We ran HLE16 on substitutional mercury on the aluminum site (site 4 of 6) in ordered Sc0.25Al0.75N (P3m1) (1 in 18) and found that its total magnetization of the cell is 1.002 Bohr magnetons and its maximum site-projected spin moment is 0.286 Bohr magnetons. When substitutional hydrogen on the oxygen site (site 2 of 5) in coesite (silica) (1 in 16) is calculated with WC, the total magnetization of the cell is 1 Bohr magnetons and the maximum site-projected spin moment is 0.210 Bohr magnetons. When substitutional antimony on the tin site in Sr2SnF8 (C2/m) (1 in 4) is calculated with GGA-PBEsol, the total magnetization of the cell is 1 Bohr magnetons and the maximum site-projected spin moment is 0.210 Bohr magnetons. When the neutral hydrogen interstitial in Al3PAs2 (I-4m2) (30-atom cell) is calculated with mBEEF, the total magnetization of the cell is 1.001 Bohr magnetons, the maximum site-projected spin moment is 0.110 Bohr magnetons and the median optical transition energy is 4.957 eV. When a neutral germanium-site vacancy in CaGeO3 (calcium metagermanate) (R-3) (40-atom cell) is calculated with r2SCAN meta-GGA (remark: doubtful: two programs disagree under PBEsol), the total magnetization of the cell is 4 Bohr magnetons. When P substituting for O in Li2O (Pnma) (25% P) is calculated with HISS (remark: doubtful), the total magnetization of the cell is 0.500 Bohr magnetons and the maximum site-projected spin moment is 0.338 Bohr magnetons. We ran GGA-PBEsol on a neutral Na vacancy (site 2 of 2) in Na2LiScCl6 (R3) (40-atom cell) (remark: doubtful: the moment doesn't fit the electron count, so bands are partly filled on this k-mesh) and found that its total magnetization of the cell is 0.811 Bohr magnetons and its maximum site-projected spin moment is 0.066 Bohr magnetons. We ran r2SCAN meta-GGA on substitutional bismuth on the hafnium site in RaSrHfSnO6 (F-43m) (1 in 4) and found that its total magnetization of the cell is 0.993 Bohr magnetons and its maximum site-projected spin moment is 0.208 Bohr magnetons. When substitutional iridium on the cobalt site in Heusler FeCo2Ge (Fm-3m) (1 in 16) is calculated with r2SCAN meta-GGA, the total magnetization of the cell is 48 Bohr magnetons and the maximum site-projected spin moment is 3.181 Bohr magnetons. When Re substituting for Ta in M-type GdTaO4 (C2/c) (25% Re) is calculated with PBEsol+SOC (remark: doubtful), the total magnetization of the cell is 29.72 Bohr magnetons, the maximum site-projected spin moment is 6.758 Bohr magnetons and the largest orbital moment magnitude on any atom is 0.115 Bohr magnetons. When a neutral arsenic-on-aluminum antisite defect (site 2 of 2) in GaAl2BAs4 (R3m) (32-atom cell) is calculated with SOGGA (remark: doubtful), the total magnetization of the cell is 0.189 Bohr magnetons and the maximum site-projected spin moment is 0.025 Bohr magnetons. We ran HSE06 hybrid DFT on substitutional sulfur on the nitrogen site (site 8 of 8) in ordered Sc0.625In0.375N (P4mm) (3.12% S) (remark: doubtful) and found that its total magnetization of the cell is 0.000 Bohr magnetons and its maximum site-projected spin moment is 0.000 Bohr magnetons. When substitutional arsenic on the tellurium site in ZnGaAlSe3Te (P1) (1 in 5) is calculated with GGA-PBEsol, the total magnetization of the cell is 1 Bohr magnetons and the maximum site-projected spin moment is 0.331 Bohr magnetons. We ran r²SCAN+rVV10 on substitutional iron on the rhodium site in full-Heusler LiRhGa2 (1 in 8) (remark: doubtful) and found that its total magnetization of the cell is 1.869 Bohr magnetons. When a neutral Al vacancy (site 2 of 2) in Ga4Al2PAs5 (R3) (48-atom cell) is calculated with HISS (remark: doubtful), the total magnetization of the cell is 3 Bohr magnetons. When substitutional bismuth on the aluminum site (next to 3 C) in Al6C3N2 (R-3m) (1 in 18) is calculated with GGA-PBEsol, the total magnetization of the cell is 0.051 Bohr magnetons and the maximum site-projected spin moment is 0.002 Bohr magnetons. We ran HSE03 on substitutional bismuth on the selenium site (next to 4 Zn) in ordered Hg0.25Zn0.75Se0.5Te0.5 (P3m1) (1 in 8) (remark: doubtful) and found that its total magnetization of the cell is 0.000 Bohr magnetons and its maximum site-projected spin moment is 0.053 Bohr magnetons. When V substituting for Si in Si2CN4 (Pc) (1 in 8) is calculated with TASK, the total magnetization of the cell is 1 Bohr magnetons and the maximum site-projected spin moment is 1.068 Bohr magnetons. We ran r²SCAN+rVV10 on substitutional silver on the tungsten site in Ba2WO5 (Pnma) (1 in 4) and found that its total magnetization of the cell is 1 Bohr magnetons and its maximum site-projected spin moment is 0.350 Bohr magnetons. When Ti substituting for V in TaVO5 (P4/nmm) (1 in 4) is calculated with GGA-PBEsol, the total magnetization of the cell is 0.925 Bohr magnetons and the maximum site-projected spin moment is 0.078 Bohr magnetons. We ran r²SCAN+rVV10 on a neutral zinc-site vacancy in ZnTe (zinc telluride) (R-3m) (28-atom cell) (remark: doubtful: the moment doesn't fit the electron count, so bands are partly filled on this k-mesh) and found that its total magnetization of the cell is 0.743 Bohr magnetons and its maximum site-projected spin moment is 0.073 Bohr magnetons. We ran rMGGAC on Hg substituting for Al in AlB4N5 (I-4) (1 in 4) and found that its total magnetization of the cell is 1 Bohr magnetons and its maximum site-projected spin moment is 0.154 Bohr magnetons. We ran optB88-vdW on Sc substituting for Ba in LiBaP (P-6m2) (1 in 8) (remark: doubtful: the moment doesn't fit the electron count, so bands are partly filled on this k-mesh) and found that its total magnetization of the cell is 0.889 Bohr magnetons and its maximum site-projected spin moment is 0.332 Bohr magnetons. When a neutral arsenic-site vacancy in NaBeAs (P6_3/mmc) (54-atom cell) is calculated with r2SCAN meta-GGA, the total magnetization of the cell is 1 Bohr magnetons and the maximum site-projected spin moment is 0.038 Bohr magnetons. When a neutral cadmium-site vacancy (site 1 of 4) in Cd2ZnSSe2 (Pm) (48-atom cell) is calculated with MS0 (remark: doubtful: the moment doesn't fit the electron count, so bands are partly filled on this k-mesh), the total magnetization of the cell is 1.398 Bohr magnetons and the maximum site-projected spin moment is 0.227 Bohr magnetons. We ran GGA-PBEsol on substitutional molybdenum on the sulfur site in GaS (gallium(II) sulfide) (R-3m) (1 in 14) and found that its total magnetization of the cell is 2 Bohr magnetons and its maximum site-projected spin moment is 2.263 Bohr magnetons. We ran r2SCAN meta-GGA on substitutional chlorine on the oxygen site (next to 1 V) in FeVO4 (iron vanadate) (Imma) (1 in 16) and found that its total magnetization of the cell is 1 Bohr magnetons and its maximum site-projected spin moment is 3.983 Bohr magnetons. We ran GGA-PBEsol on a neutral silver interstitial in RbAgI2 (I-4m2) (36-atom cell) (remark: doubtful: the moment doesn't fit the electron count, so bands are partly filled on this k-mesh) and found that its total magnetization of the cell is 0.750 Bohr magnetons and its maximum site-projected spin moment is 0.134 Bohr magnetons. We ran r2SCAN meta-GGA on a neutral yttrium-site vacancy (next to 6 S) in ordered CsYS1.5Te0.5 (P3m1) (32-atom cell) (remark: doubtful: the moment doesn't fit the electron count, so bands are partly filled on this k-mesh) and found that its total magnetization of the cell is 1.872 Bohr magnetons and its maximum site-projected spin moment is 0.486 Bohr magnetons. When a neutral chlorine-site vacancy in Rb2GeCl4Br2 (I4/mmm) (36-atom cell) is calculated with GAM (remark: doubtful: the moment doesn't fit the electron count, so bands are partly filled on this k-mesh), the total magnetization of the cell is 0.750 Bohr magnetons and the maximum site-projected spin moment is 0.181 Bohr magnetons. When N substituting for P in a sheet of CrPO5 (1 in 4) is calculated with r2SCAN meta-GGA, the total magnetization of the cell is 4 Bohr magnetons and the maximum site-projected spin moment is 0.867 Bohr magnetons. When Mn substituting for Ag in NaAg3TiTe4 (P-43m) (1 in 12) is calculated with r2SCAN meta-GGA, the total magnetization of the cell is 4 Bohr magnetons and the maximum site-projected spin moment is 4.304 Bohr magnetons.